DFT results

## (111) body-centered cubic molybdenum surface, 5.5 Å film
PBE results
electron work function: 3.98 eV
experiment: work function = 4.3 eV (single crystal, (111) face, thermionic emission)

## D022 VNi3 (I4/mmm), (100) surface, 7.0 Å film
PBEsol results
electron work function: 4.84 eV